DFT results

crystal	case	method	remark	result
gas-phase reaction Al(NEtMe)3 → Al(NHMe)(NEtMe)2 + C2H4	-	ωB97M-V//PBE0-D3(BJ)	not checked against measurements	ΔH_rxn at 298 K 76.3 kJ/mol; reaction Gibbs free energy at 298 K and 1 bar 25 kJ/mol; reaction Gibbs free energy at 500 K and 1 bar -11 kJ/mol; reaction Gibbs free energy at 700 K and 1 bar -47 kJ/mol
gas-phase reaction Hf(CH3O)3Cp + SiF(OH)(OSiH3)2 → Hf(OSiF(OSiH3)2)(CH3O)3 + CpH	second reactant: a molecular model of a silanol beside a fluoride; surface modeled: silica	PBE0-D3(BJ)//ωB97X-D3(BJ)	not checked against measurements	ΔrH(298 K) -18.1 kJ/mol
gas-phase reaction ZnMe2 + H2O → ZnMe(OH) + CH4	-	ωB97M-V//PBE0-D3(BJ)	not checked against measurements	ΔH_rxn at 298 K -62.3 kJ/mol; reaction Gibbs free energy at 298 K and 1 bar -63 kJ/mol; reaction Gibbs free energy at 500 K and 1 bar -63 kJ/mol; reaction Gibbs free energy at 700 K and 1 bar -63 kJ/mol
WOCl4 + H2O → W(OH)2Cl4 (addition, gas phase)	-	CCSD(T)//ωB97X-D3(BJ)	not checked against measurements	ΔrH(298 K) 26.2 kJ/mol
the gas-phase reaction HfCpCl3 + Si(NH2)4 → Hf(NHSi(NH2)3)CpCl2 + HCl	second reactant: a molecular model of an amino group; surface modeled: silicon nitride	PBE0-D3(BJ)//ωB97X-D3(BJ)	not checked against measurements; the pair has a much lower bound form, so the molecule may stay on the site instead; the new group bends back onto the metal, which a surface may not allow	ΔrH(298 K) 23.6 kJ/mol
gas-phase reaction SiHBr3 → SiBr2 + HBr	-	RPBE//PBE0-D3(BJ)	not checked against measurements	ΔrH(298 K) 177.8 kJ/mol
gas-phase reaction SnH3(OSiMe3) → SnH2 + SiMe3(OH)	-	PBE0-D3(BJ)	not checked against measurements	ΔH_rxn at 298 K 109.0 kJ/mol; ΔS(298 K, 1 bar) for the reaction 148 J/(mol K)
the gas-phase reaction RuCp2 + SiH(NH2)3 → RuHCp + Si(NH2)3(cyclo[CHCHCHCHCH])	second reactant: a molecular model of a hydride on nitride; surface modeled: silicon nitride	r2SCAN-D4//ωB97X-D3(BJ)	not checked against measurements	ΔrH(298 K) 339.3 kJ/mol